First-principles data

formula, space group, system, functional, remark, result
AlNi2La5, Fmmm, -, DFT-r2SCAN, -, density of states N(E) averaged over approximately E_F ± 0.4 eV 1.057 states/eV per atom
Bi3AsSe2, C2/c, "neutral vacant Se site (site 2 of 2), cell size N_atoms = 36", optB86b-vdW, "doubtful: the cells may differ in a second way, such as a distortion that only some of them made, so their differences needn't come from the stated change", density of states N(E) averaged over approximately E_F ± 0.4 eV 0.311 states/eV per atom
AgPd, P-6m2, "neutral Ag on the Pd site, cell size N_atoms = 36", DFT-HSE06, -, density of states N(E) averaged over approximately E_F ± 0.4 eV 0.321 states/eV per atom
Co4BC, Fdd2, -, optB88-vdW, -, density of states N(E) averaged over approximately E_F ± 0.4 eV 1.101 states/eV per atom
GaGeSb, P-3m1, "As substituting for Ge, 1 in 8", DFT-PBEsol, -, density of states N(E) averaged over approximately E_F ± 0.4 eV 0.154 states/eV per atom
LaCuO3, R-3c, "neutral Cu vacancy, 40-atom cell", DFT-r2SCAN, -, density of states N(E) averaged over approximately E_F ± 0.4 eV 0.209 states/eV per atom
Zn7Pt4Ba3, P-1, -, DFT-PBEsol, -, density of states N(E) averaged over approximately E_F ± 0.4 eV 0.439 states/eV per atom
Ru2B3, P63/mmc, "S replacing B (6-fold site), 1 out of 24", DFT-r2SCAN, -, density of states N(E) averaged over approximately E_F ± 0.4 eV 0.274 states/eV per atom
ZnSrSi, P63/mmc, "Ga replacing Si, 1 out of 8", DFT-r2SCAN, -, density of states N(E) averaged over approximately E_F ± 0.4 eV 0.261 states/eV per atom
ZrHf7N8, P-1, -, DFT-HSE06, -, density of states N(E) averaged over approximately E_F ± 0.4 eV 0.274 states/eV per atom
AlV2C MAX phase, P63/mmc, "Li replacing Al, 1 out of 8", HISS, -, density of states N(E) averaged over approximately E_F ± 0.4 eV 0.428 states/eV per atom
NiCo2FeB4, Pm, "C replacing B (site 3 of 4), 1 out of 16", DFT-HSE06, -, density of states N(E) averaged over approximately E_F ± 0.4 eV 0.141 states/eV per atom
Ba2Au3Cu, Fmmm, "neutral Cu-on-Au antisite (site 1 of 2), 36-atom cell", BEEF-vdW, -, density of states N(E) averaged over approximately E_F ± 0.4 eV 0.396 states/eV per atom
YCa4Se5, I4/m, "Cl replacing Se (next to 4 Ca and 2 Y), 1 out of 15", TM, -, density of states N(E) averaged over approximately E_F ± 0.4 eV 0.286 states/eV per atom
AlMn, Pm-3m, "Pt replacing Mn, x_Pt = 25%", r2SCAN+rVV10, -, density of states N(E) averaged over approximately E_F ± 0.4 eV 0.432 states/eV per atom; spin polarisation near the Fermi level -29.35 %; M_tot per cell 9.637 Bohr magnetons; maximum atom-resolved spin moment 3.411 Bohr magnetons
Ti5Ge2Si, Fmmm, -, DFT-HSE06, -, density of states N(E) averaged over approximately E_F ± 0.4 eV 0.769 states/eV per atom
Ir2Mg2Si, P4/mbm, "neutral vacant Mg site, cell size N_atoms = 40", HISS, -, density of states N(E) averaged over approximately E_F ± 0.4 eV 0.238 states/eV per atom
AlAg2, P4/nmm, "Pt replacing Ag (next to 12 Ag), 1 out of 16", HISS, doubtful, density of states N(E) averaged over approximately E_F ± 0.4 eV 0.298 states/eV per atom
Cu2SrSi2, I4/mmm, "Pt replacing Cu, 1 out of 10", mBEEF, -, density of states N(E) averaged over approximately E_F ± 0.4 eV 0.340 states/eV per atom
Mo12Ir2PtAl, Pmm2, "neutral Ir-on-Mo antisite (next to 4 Ir and 10 Mo), 32-atom cell", DFT-r2SCAN, -, density of states N(E) averaged over approximately E_F ± 0.4 eV 0.757 states/eV per atom
Pd9V2Y, P4/mmm, "neutral vanadium on the Pd site (site 3 of 4), cell size N_atoms = 24", DFT-PBEsol, -, density of states N(E) averaged over approximately E_F ± 0.4 eV 0.887 states/eV per atom; spin polarisation near the Fermi level 31.16 %; M_tot per cell 2.471 Bohr magnetons; maximum atom-resolved spin moment 1.255 Bohr magnetons
B7N5P2, R3m, "Si replacing P (site 2 of 2), x_Si = 12.5%", PBEsol+D3(BJ), doubtful: the result may owe much to the strain of another method's geometry, density of states N(E) averaged over approximately E_F ± 0.4 eV 0.072 states/eV per atom
CoScBN, P4/nmm, "neutral vacant N site, cell size N_atoms = 32", DFT (LDA), -, density of states N(E) averaged over approximately E_F ± 0.4 eV 0.423 states/eV per atom
SnIr6Ge, I-42m, -, DFT-PBEsol, -, density of states N(E) averaged over approximately E_F ± 0.4 eV 0.690 states/eV per atom
LaCo2BP, I4mm, -, HISS, -, density of states N(E) averaged over approximately E_F ± 0.4 eV 0.320 states/eV per atom
Pt3TeSSe4, P3m1, "Bi replacing Se (site 4 of 4), 1 out of 16", OFR2, -, density of states N(E) averaged over approximately E_F ± 0.4 eV 0.283 states/eV per atom
TaVO4, I-4m2, "Ti replacing vanadium, 1 out of 5", DFT-r2SCAN, -, density of states N(E) averaged over approximately E_F ± 0.4 eV 0.175 states/eV per atom; spin polarisation near the Fermi level 80.65 %; M_tot per cell 8.828 Bohr magnetons; maximum atom-resolved spin moment 1.763 Bohr magnetons
Cu10MgSr, Pmmm, "neutral vacant Cu site (site 5 of 5), cell size N_atoms = 24", MS-PBEl, -, density of states N(E) averaged over approximately E_F ± 0.4 eV 0.330 states/eV per atom
Al4Cu3Ir4Mo, C2, -, vdW-DF3-opt1, -, density of states N(E) averaged over approximately E_F ± 0.4 eV 0.498 states/eV per atom
Sn3Si5C6Ge2, P1, "P replacing C (site 4 of 6), 1 out of 12", MS-B86bl, "doubtful: the cells may differ in a second way, such as a distortion that only some of them made, so their differences needn't come from the stated change", density of states N(E) averaged over approximately E_F ± 0.4 eV 0.176 states/eV per atom
BiCuCa, P4/nmm, "Sb replacing Bi, 1 out of 8", DFT-HSE06, -, density of states N(E) averaged over approximately E_F ± 0.4 eV 0.066 states/eV per atom
Ir3Ti2Zr3, P63/mcm, "Fe replacing Ir, x_Fe = 16.7%", r2SCAN-L, -, density of states N(E) averaged over approximately E_F ± 0.4 eV 1.007 states/eV per atom